At the r²SCAN level, KBaPaO<sub>4</sub> (P4/mmm) shows an average volume per atom of 18.7 Å³/atom.

According to r²SCAN, BaBiCuS<sub>3</sub> (P4/nmm) has an average volume per atom of 24.1 Å³/atom.

At the GGA-PBE level, Sc2PdPt (Fm-3m) shows an average volume per atom of 18.1 Å³/atom.

According to r2SCAN+rVV10, Rb2Pt3Pb4 (Fmmm) (no spin) has an average volume per atom of 26.6 Å³/atom.

At the r2SCAN+D4 level, (P<sub>3</sub>N<sub>3</sub>Br<sub>2</sub>Cl<sub>4</sub>)(Br<sub>2</sub>) (P1) shows an average volume per atom of 27.3 Å³/atom.

According to HSEsol, ZnSiP2 (P-4m2) has an average volume per atom of 18.6 Å³/atom.

At the r²SCAN level, Y<sub>6</sub>NiCd<sub>2</sub> (Immm) shows an average volume per atom of 27.5 Å³/atom.

According to r2SCAN+U, K<sub>2</sub>MnF<sub>6</sub> (Fm-3m) has an average volume per atom of 14.9 Å³/atom.

According to HSE06, KNiRuO<sub>4</sub> (Pm) has an average volume per atom of 13.9 Å³/atom.

At the r2SCAN+rVV10 level, Rb<sub>3</sub>GdCl<sub>6</sub> (P2<sub>1</sub>/c) shows an average volume per atom of 33.4 Å³/atom.

At the r2SCAN+rVV10 level, Hf<sub>2</sub>AsTe<sub>2</sub> (R-3m) shows an average volume per atom of 25.8 Å³/atom.

At the r²SCAN level, NaLuW<sub>2</sub>O<sub>8</sub> (I-4m2) shows an average volume per atom of 14.2 Å³/atom.